Calculated properties

TaWSSe3 in No. 156 by r²SCAN+rVV10 (remark: doubtful: it includes the strain energy of another functional's geometry) => heat of formation -0.81 eV atom⁻¹
In2TeSe in Cm, -3.6% biaxial strain in the (001) plane, other dimensions held by PBE+D3(BJ) => CBM effective mass 0.09 m0
SnSe (tin selenide) in No. 216 by MACE-MPA-0 (machine-learned potential) (remark: doubtful: it includes the strain energy of another functional's geometry) => heat of formation -0.21 eV atom⁻¹; vs experiment: SnSe (Pnma): formation enthalpy -21.7 kcal/mol (298 K, hot-zone calorimetry)
B1 HfN by LDA => density of states within about 0.2 eV of the Fermi energy 0.294 states/eV per atom, average band velocity magnitude at EF 11.18 10⁵ m/s
ordered In0.5Al0.5Sb in No. 115, -1.5% biaxial strain in the (001) plane by PBE => total energy per atom referenced to zero strain 3.110 meV per atom, ⟨σ∥⟩ (tension positive) -1.025 GPa
PdNiGe2 (palladium nickel germanide) in No. 14 by PBE => heat of formation -0.34 eV atom⁻¹
YSc6AlN8 (yttrium scandium aluminum nitride) in No. 6 by SevenNet-l3i5 (machine-learned potential) => Voigt–Reuss–Hill shear modulus 80.71 GPa, Young's modulus (Voigt–Reuss–Hill average) 212.1 GPa
SiO2 in Fd-3m, -1.2% uniaxial strain along [111] by PET-OMAD-S+D3(BJ) (machine-learned potential) => total energy per atom referenced to zero strain 1.505 meV per atom, σ (uniaxial, tension positive) -2.351 GPa